DFT results

- Mg3Cd in Pm-3m: DFT-r2SCAN density of states within about 0.2 eV of the Fermi level 0.383 states/eV per atom, Drude plasma energy (mean over directions) 8.024 eV, resistivity times mean free path, ρλ (mean over directions) 9.380 10⁻¹⁶ Ω m²
- Nb6CN2 in P312: DFT-PBEsol density of states within about 0.2 eV of the Fermi level 0.337 states/eV per atom, shear modulus (Hill average) 142.5 GPa, Young's modulus (Hill average) 363.9 GPa, elastic constant C11 461.1 GPa, elastic constant C12 167.9 GPa, elastic constant C13 180.5 GPa
- cubic GaZr$_3$ in #223: SCAN density of states within about 0.2 eV of the Fermi level 1.063 states/eV per atom
- orthorhombic PbTa$_2$ in #63: optB86b-vdW density of states within about 0.2 eV of the Fermi level 0.532 states/eV per atom
- HfCoGe2 in P4/nmm: DFT-HSE06 (remark: doubtful: the k-mesh, or the interpolation on it, may be too coarse) density of states within about 0.2 eV of the Fermi level 0.292 states/eV per atom
- ZrZnSn2 in P4/mmm: r²SCAN+SOC density of states within about 0.2 eV of the Fermi level 0.503 states/eV per atom, mean Fermi velocity 7.017 10⁵ m/s
- cubic Ni$_3$MnS$_4$ in #215, (110)-plane biaxial strain: -1.5%: DFT-r2SCAN density of states within about 0.2 eV of the Fermi level 0.530 states/eV per atom, energy relative to the unstrained cell 3.067 meV/atom, mean in-plane stress, positive in tension -1.953 GPa
- D022 NbAl3 in I4/mmm: r²SCAN+D3(BJ) density of states within about 0.2 eV of the Fermi level 0.144 states/eV per atom
- cubic RhRuZrAg in #216, using the MgZrRuRh cell parameters: DFT-PBEsol density of states within about 0.2 eV of the Fermi level 1.103 states/eV per atom, mean Fermi velocity 2.532 10⁵ m/s, Drude plasma energy (mean over directions) 4.101 eV, resistivity times mean free path, ρλ (mean over directions) 10.00 10⁻¹⁶ Ω m²
- trigonal Pt$_3$Cu$_2$ in #164: HSE03 density of states within about 0.2 eV of the Fermi level 0.734 states/eV per atom
- tetragonal Ge$_2$C in #119: SG4 density of states within about 0.2 eV of the Fermi level 0.086 states/eV per atom
- tetragonal CoSc$_2$ in #140: BLYP density of states within about 0.2 eV of the Fermi level 1.378 states/eV per atom
- tetragonal RhTiZr$_2$ in #123: DFT (LDA) density of states within about 0.2 eV of the Fermi level 1.349 states/eV per atom, mean Fermi velocity 2.576 10⁵ m/s
- trigonal Al$_2$GaAg$_2$ in #164: optB88-vdW density of states within about 0.2 eV of the Fermi level 0.385 states/eV per atom
- trigonal AlGa$_2$BSb$_4$ in #156, (0001)-plane biaxial strain: -1%: OFR2 density of states within about 0.2 eV of the Fermi level 0.039 states/eV per atom, energy relative to the unstrained cell 2.286 meV/atom, mean in-plane stress, positive in tension -1.442 GPa
- hexagonal VMoS$_2$Se$_2$ in #187: rVV10 density of states within about 0.2 eV of the Fermi level 0.418 states/eV per atom, spin polarisation near the Fermi level -51.18 %, shear modulus (Hill average) 28.94 GPa, Young's modulus (Hill average) 72.74 GPa, elastic constant C11 164.9 GPa, elastic constant C12 43.32 GPa
- tetragonal Ge$_3$Si$_2$C in #119, (001)-plane biaxial strain: -0.5%: DFT (LDA) density of states within about 0.2 eV of the Fermi level 0.040 states/eV per atom
- Hf2RuPd in Fm-3m: DFT-r2SCAN density of states within about 0.2 eV of the Fermi level 0.682 states/eV per atom, mean Fermi velocity 5.235 10⁵ m/s, Drude plasma energy (mean over directions) 5.541 eV, resistivity times mean free path, ρλ (mean over directions) 8.999 10⁻¹⁶ Ω m²
- MgHf2In in Fm-3m: DFT-HSE06 density of states within about 0.2 eV of the Fermi level 0.528 states/eV per atom, mean Fermi velocity 4.661 10⁵ m/s
- tetragonal NiCuSb in #129, using the RhNiSb cell parameters: HSEsol density of states within about 0.2 eV of the Fermi level 0.387 states/eV per atom
- rhombohedral Hf$_2$PTe$_2$ in #166, using the Hf$_2$PSe$_2$ cell parameters: r²SCAN+D3(BJ) density of states within about 0.2 eV of the Fermi level 0.319 states/eV per atom
- tetragonal Ru$_2$Nb in #139: optB88-vdW density of states within about 0.2 eV of the Fermi level 0.872 states/eV per atom, mean Fermi velocity 4.183 10⁵ m/s
- tetragonal PdCoNbSi$_2$ in #119: HSE12 density of states within about 0.2 eV of the Fermi level 0.140 states/eV per atom, spin polarisation near the Fermi level -9.34 %, largest spin moment on one atom 1.764 μB
- tetragonal Zn$_2$TiZrSi$_4$ in #99, using the ZrTiCu$_2$Si$_4$ cell parameters: BLYP density of states within about 0.2 eV of the Fermi level 0.367 states/eV per atom
- monoclinic RhNb in #10: DFT-PBEsol density of states within about 0.2 eV of the Fermi level 1.014 states/eV per atom
- tetragonal PdNi$_3$ in #139: vdW-DF-C09 density of states within about 0.2 eV of the Fermi level 1.684 states/eV per atom, mean Fermi velocity 2.416 10⁵ m/s, spin polarisation near the Fermi level -78.54 %, largest spin moment on one atom 0.684 μB
- cubic AlPdZrMg in #216, using the MgZrPdZn cell parameters: DFT-PBEsol density of states within about 0.2 eV of the Fermi level 0.437 states/eV per atom, mean Fermi velocity 5.034 10⁵ m/s, Drude plasma energy (mean over directions) 4.557 eV, resistivity times mean free path, ρλ (mean over directions) 13.50 10⁻¹⁶ Ω m²
- tetragonal Ni$_8$CrV in #83, (001)-plane biaxial strain: +2.4%: DFT-r2SCAN density of states within about 0.2 eV of the Fermi level 1.197 states/eV per atom, energy relative to the unstrained cell 8.673 meV/atom, mean in-plane stress, positive in tension 5.153 GPa
- tetragonal WTaGe in #129, using the TaVGe cell parameters: DFT-HSE06 density of states within about 0.2 eV of the Fermi level 0.439 states/eV per atom
- W2IrRu in P4/mmm: WC density of states within about 0.2 eV of the Fermi level 0.764 states/eV per atom, mean Fermi velocity 5.589 10⁵ m/s
- rhombohedral AlGa$_4$N$_2$As$_3$ in #160, (0001)-plane biaxial strain: +1%: r²SCAN+D3(BJ) density of states within about 0.2 eV of the Fermi level 0.091 states/eV per atom
- monoclinic PdPtSe$_4$ in #12, (100)-plane biaxial strain: +0.75%: mTASK density of states within about 0.2 eV of the Fermi level 0.266 states/eV per atom